With r2SCAN+rVV10, we obtain for the etch step *Ga + *OH + HF(g) + NH3(g) → *Ga-F + H2O(g) + NH3(g) (HF turning OH into H2O, with NH3 as the proton's relay) on GaAs(110), with one OH on each top Ga and one H on each top As (1.35 nm² cell) (remark: the surface is metastable, as it has a lower form) a Bader charge of the reacting Ga atom at the transition state of 1.21 e, a Bader charge of the reacting O atom at the transition state of -1.26 e, a Bader charge of the reacting F atom at the transition state of -0.80 e and a Bader charge of the reacting N atom at the transition state of -1.16 e.